DFT-r2SCAN run on cubic Ag (space group Fm3̄m), in tension along [100], other stresses relaxed (remark: past the first instability in r2SCAN) finished: volume change at 12.5% tensile strain = 3.9 %, volume change at 15% tensile strain = 5.0 %, volume change at 17.5% tensile strain = 6.3 %, volume change at 20% tensile strain = 7.7 %, volume change at 22.5% tensile strain = 9.3 %, volume change at 25% tensile strain = 10.9 %
r2SCAN+rVV10 run on GaS (space group P63/mmc), β-GaS-type structure, in tension along [0001], other stresses relaxed finished: volume change at 1% tensile strain = 0.9 %, volume change at 1.75% tensile strain = 1.6 %, volume change at 2.5% tensile strain = 2.3 %, volume change at 3.8% tensile strain = 3.4 %
DFT-r2SCAN run on cubic CdTe (space group F4̄3m), in uniaxial strain normal to (110), lateral lattice held finished: volume change at 1.2% tensile strain = 1.2 %, volume change at 3% tensile strain = 3.0 %, volume change at 6% tensile strain = 6.0 %, volume change at 9% tensile strain = 9.0 %, volume change at 12% tensile strain = 12.0 %, volume change at 15% tensile strain = 15.0 %
DFT-r2SCAN run on tetragonal Pt₂Si (space group I4/mmm), in tension along [001], other stresses relaxed (remark: past the first instability in r2SCAN) finished: volume change at 32.5% tensile strain = 17.0 %, volume change at 35% tensile strain = 18.6 %, volume change at 37.5% tensile strain = 20.1 %, volume change at 40% tensile strain = 21.7 %, volume change at 42.5% tensile strain = 23.3 %, volume change at 45% tensile strain = 24.9 %
DFT-r2SCAN run on Mo5Si3 (space group I4/mcm), W5Si3-type structure, in shear on (110) along [1-11], other stresses relaxed finished: change in volume when sheared to 1.4% strain = 0.0 %, change in volume when sheared to 3.5% strain = 0.1 %, change in volume when sheared to 7% strain = 0.3 %, change in volume when sheared to 10.5% strain = 0.7 %, change in volume when sheared to 14% strain = 1.2 %, change in volume when sheared to 17.5% strain = 1.9 %
DFT-r2SCAN run on BeSe (space group F-43m), in shear on (111) along [-1-12], other stresses relaxed finished: change in volume when sheared to 1.4% strain = 0.0 %, change in volume when sheared to 3.5% strain = 0.0 %, change in volume when sheared to 7% strain = 0.0 %, change in volume when sheared to 10.5% strain = 0.1 %, change in volume when sheared to 14% strain = 0.1 %, change in volume when sheared to 17.5% strain = 0.3 %
DFT-r2SCAN run on cubic SiC (space group F4̄3m), in shear on (001) along [100], other stresses relaxed finished: change in volume when sheared to 21% strain = 1.8 %, change in volume when sheared to 24.5% strain = 2.2 %, change in volume when sheared to 28% strain = 2.6 %, change in volume when sheared to 31.5% strain = 3.0 %, change in volume when sheared to 35% strain = 3.4 %, change in volume when sheared to 35.9% strain = 3.4 %
DFT-r2SCAN run on TiN (space group Fm-3m), ordered alloy with Co on 1 of 8 Ti sites, neutral Ti7CoN8 cell of symmetry Fm-3m, in tension along [100], other stresses relaxed finished: volume change at 15% tensile strain = 9.9 %, volume change at 17.5% tensile strain = 11.6 %, volume change at 20% tensile strain = 13.2 %
DFT-PBEsol run on Ni (space group Fm-3m), in tension along [100], other stresses relaxed (remark: past the first instability in PBEsol) finished: volume change at 45% tensile strain = 25.4 %
DFT-r2SCAN run on HfB2 (space group P6/mmm), AlB2-type structure, in tension along [10-10], other stresses relaxed finished: volume change at 12.5% tensile strain = 7.4 %, volume change at 13.8% tensile strain = 7.9 %, volume change at 15% tensile strain = 8.5 %
DFT-r2SCAN run on cubic BAs (space group F4̄3m), in biaxial tension in (110), equal strains in the plane, free along its normal finished: volume strain εV at 12% in-plane biaxial strain = 23.7 %, volume strain εV at 14% in-plane biaxial strain = 28.0 %, volume strain εV at 16% in-plane biaxial strain = 32.5 %, volume strain εV at 18% in-plane biaxial strain = 37.0 %, volume strain εV at 20% in-plane biaxial strain = 41.5 %
DFT-r2SCAN run on Ru (space group Fm-3m), in hydrostatic tension (remark: run without spin, though a magnetic state lies lower at the highest stress; past the first instability in r2SCAN) finished: engineering volume strain εV at a direction-averaged linear strain of 4% = 12.5 %, engineering volume strain εV at a direction-averaged linear strain of 6% = 19.1 %, engineering volume strain εV at a direction-averaged linear strain of 8% = 26.0 %, engineering volume strain εV at a direction-averaged linear strain of 10% = 33.1 %, engineering volume strain εV at a direction-averaged linear strain of 12% = 40.5 %, engineering volume strain εV at a direction-averaged linear strain of 14% = 48.2 %
DFT-r2SCAN run on cubic SrF₂ (space group Fm3̄m), fluorite-type structure, in tension along [110], other stresses relaxed (remark: past the first instability in r2SCAN) finished: volume change at 15% tensile strain = 7.8 %, volume change at 17.5% tensile strain = 9.6 %, volume change at 20% tensile strain = 11.4 %, volume change at 22.5% tensile strain = 13.3 %, volume change at 25% tensile strain = 15.2 %, volume change at 27.5% tensile strain = 17.3 %
DFT-r2SCAN run on NiAl (space group Pm-3m), in shear on (001) along [100], other stresses relaxed finished: change in volume when sheared to 1.4% strain = 0.0 %, change in volume when sheared to 3.5% strain = 0.1 %, change in volume when sheared to 7% strain = 0.4 %, change in volume when sheared to 10.5% strain = 0.9 %, change in volume when sheared to 14% strain = 1.6 %, change in volume when sheared to 17.5% strain = 2.4 %
DFT-r2SCAN run on Ti2AlC (space group P63/mmc), MAX-phase structure, in tension along [10-10], other stresses relaxed (remark: past the first instability in r2SCAN) finished: volume change at 15% tensile strain = 9.8 %, volume change at 17.5% tensile strain = 11.2 %, volume change at 20% tensile strain = 12.5 %, volume change at 22.5% tensile strain = 13.8 %, volume change at 25% tensile strain = 14.6 %
DFT-r2SCAN run on InAs (space group F-43m), in uniaxial strain normal to (100), lateral lattice held finished: volume change at 18% tensile strain = 18.0 %, volume change at 21% tensile strain = 21.0 %, volume change at 24% tensile strain = 24.0 %, volume change at 27% tensile strain = 27.0 %, volume change at 30% tensile strain = 30.0 %, volume change at 33% tensile strain = 33.0 %
DFT-r2SCAN run on Mo (space group Im3̄m), ordered alloy with In substituting for 1 of 16 Mo atoms, neutral Mo15In cell of symmetry Pm-3m, in tension along [100], other stresses relaxed finished: volume change at 1% tensile strain = 0.4 %, volume change at 2.5% tensile strain = 1.1 %, volume change at 5% tensile strain = 2.1 %, volume change at 7.5% tensile strain = 3.1 %, volume change at 10% tensile strain = 3.9 %, volume change at 11.2% tensile strain = 4.1 %